H2S on hydroxylated m-HfO2(-111) (2.3 terminal OH, 2.3 bridging OH, 2.3 H2O per nm²), coverage 0.76 per nm², intact by ωB97M-V//r²SCAN+rVV10 (remark: not checked against measurements; at best metastable, as a reacted form is lower in r2SCAN+rVV10) -> adsorption energy, negative when adsorption is favourable -0.65 eV
Si(100)-(2×1) with one H on each dimer atom and adsorbed SF4, coverage 0.85 per nm², intact by rev-vdW-DF2//r²SCAN+rVV10 (remark: not checked against measurements; at best metastable, as a reacted form is lower in r2SCAN+rVV10) -> adsorption energy, negative when adsorption is favourable -0.25 eV
Sb(SiMe3)3 adsorbed on hydroxylated α-Al2O3(0001), with 15.3 bridging OH per nm², coverage 0.73 per nm², intact by ωB97M-V//r²SCAN+rVV10 (remark: not checked against measurements) -> adsorption energy, negative when adsorption is favourable -1.06 eV
MoOCl4 on amorphous SiO2 bearing 2.1 nm⁻² –OSi(CH3)3 and 2.1 nm⁻² OH, coverage 0.69 per nm², intact by HSE06-D3//r²SCAN+rVV10 (remark: not checked against measurements; one small patch, and a learned potential made the glass; the surface is metastable, as it has a lower form) -> adsorption energy, negative when adsorption is favourable -0.78 eV
H2O adsorbed on Ru(0001) precovered with 9.8 CO per nm², 1.02 nm² cell by optB88-vdW//rev-vdW-DF2 (remark: the same calculation in rev-vdW-DF2 missed its lab check on clean surfaces) -> surface binding energy of the adsorbate, E_b (negative if bound) -1.08 eV, shift in adsorption energy vs. the clean surface (positive if weaker) -0.47 eV
nitrogen adatom on a clean aluminum (111) surface, coverage 0.91 per nm² by RPA@PBEsol//r²SCAN+rVV10 (remark: not checked against measurements) -> adsorption energy, negative when adsorption is favourable -6.12 eV
β-Si3N4(0001) surface bearing 6.0 NH2 and 6.0 NH per nm², with adsorbed SiH3Cl, coverage 0.67 per nm², intact by ωB97M-V//r²SCAN+rVV10 (remark: not checked against measurements) -> adsorption energy, negative when adsorption is favourable -0.54 eV
SiH3Br adsorbed on Si-terminated hexagonal MoSi2(10-11) by optB88-vdW//rev-vdW-DF2 (remark: the same calculation in rev-vdW-DF2 missed its lab check) -> surface binding energy of the adsorbate, E_b (negative if bound) -0.47 eV, formation energy relative to SiH4(g), HBr(g) and H2(g) -1.23 eV